Simulation summary

## In3SbSe2 (space group I4/mmm)
r2SCAN+rVV10 results
average Bader volume of In: 21.3 Å³
average Bader volume of Sb: 31.6 Å³
average Bader volume of Se: 29.4 Å³

## Ir2Ta (space group No. 65)
r²SCAN results
bulk resistivity times mean free path along the axis where the product is largest: 29.0 ×10⁻¹⁶ Ω m²